DFT results

* monoclinic hafnium dioxide, nearest-neighbor Ti_Hf–F_i pair, most stable geometry for each charge state: HSE06 (remark: the pair may not be bound; the supercell may bias an open shell's anisotropy; not checked against measurements) rate of change of the formation energy with equibiaxial tensile strain in (001), charge -3, Fermi level at the top of the valence band -120 meV/%, formation energy change per unit tensile strain under [100] uniaxial stress, q = -3, EF at the valence band maximum -108 meV/%
* α-aluminium oxide in R-3c, #167, Cr_Al, most stable geometry for each charge state: r2SCAN (remark: the supercell may bias an open shell's anisotropy; not checked against measurements) rate of change of the formation energy with equibiaxial tensile strain in (001), charge -1, Fermi level at the top of the valence band -293 meV/%, strain derivative of the defect formation energy for uniaxial stress along [100] (tensile strain positive), charge state -1, EF at the VBM, minimum over defect orientations -128 meV/%, formation energy change per unit tensile strain under [100] uniaxial stress, highest value over orientations, q = -1, EF at the valence band maximum -80 meV/%